First-principles data

We ran rVV10 on an As-for-N substitution (3-fold site) in HgCN2 (mercuric cyanamide) (space group P21/c) (1 out of 16) and found that its lattice constant a is 5.546 Å, its b-axis lattice constant is 7.176 Å, its unit cell dimension c is 7.242 Å, its average distance from the dopant site to its nearest neighbor is 1.905 Å and its atomic volume change ΔΩ/Ω0 is 7.304 %.
When a neutral C vacancy (next to 3 Si) in Sn2Si4C3Ge3 (space group P1) (24-atom cell, from the pure elements) is calculated with r2SCAN+SOC (remark: doubtful: it includes the strain energy of another functional's geometry), the defect formation enthalpy ΔHf is -1.0 eV.